Computed values

formula, symmetry, theory, remark, heat of formation [eV per atom]
MgAu5Zn2, I4/mmm, PET-MAD-S 1.6 (machine-learned potential), -, -0.3
MoReS4, P-3m1, r²SCAN+rVV10, doubtful: it includes the strain energy of another functional's geometry, -0.7
Sc4ZrCd5, P4/mmm, optB88-vdW, doubtful: it includes the strain energy of another functional's geometry, -0.3
ordered Sn0.625Si0.375, P-4m2, DFT (r2SCAN), -, 0.2
HgAsSb, P3m1, RPA@r²SCAN, doubtful: it includes the strain energy of another functional's geometry, 0.1
CuNbMo14, Cmmm, MACE-MPA-0 (machine-learned potential), -, 0.1
Pb3STe2, P-3m1, PET-OMat-S (machine-learned potential), -, -0.4
Y4Po3Te, Pm-3m, DFT (r2SCAN), -, -1.2